1. α-cristobalite SiO2(101) surface with 4.9 single silanol groups per nm², band of the O-H stretch of weakly hydrogen-bonded OH bonded to Si (one mode per cell) at the reacting site after the step O-Ru(C5H5)(CO)2* + H2O → O-Ru(OH)(CO)2* + CpH (earlier: RuCpEt(CO)2 binds at O-H and loses Et as C2H6), 1.6 nm² supercell: r2SCAN+rVV10 (remark: not checked against measurements; the product may have lower forms) infrared intensity (per cell, field normal to the surface) 10 km/mol
2. bare W(110), band of the antisymmetric C-H stretch of CH2 bonded to C and S (mixed with the antisymmetric C-H stretch of CH3 bonded to C; one mode per cell) at the reacting site after the step EtSH → SEt* + H* (EtSH dissociates at a bond to H), 1.1 nm² cell: PBEsol (remark: not checked against measurements; the product may have lower forms) infrared intensity (per cell, field normal to the surface) 0.2 km/mol
3. a-InGaZnO4 (6.9 OH/nm²), band of the antisymmetric Zn-O stretch of O bonded to Hf and two Zn (one mode per cell) at the reacting site before the step O-HfCl3* + H2O → O-HfCl2(OH)* + HCl (earlier: HfCl4 binds at O-H and loses Cl as HCl), 1.2 nm² supercell: PBEsol (remark: not checked against measurements; one small patch, and a learned potential made the glass; other bonds also changed, which the equation doesn't show; rough, from few k-points) infrared intensity (per cell, summed over both in-plane directions) 64 km/mol
4. bare Ir(111), band of the C-H stretch of CH3 bonded to N (the lower in wavenumber of 2 such; 2 modes per cell) at the reacting site after the step SiMe3* → SiMe2* + Me* (earlier: SiMe3(NMe2) dissociates at its bond to NMe2), 1.0 nm² cell: r2SCAN+rVV10 (remark: not checked against measurements; the product may have lower forms) infrared intensity (per cell, field normal to the surface) 1.8 km/mol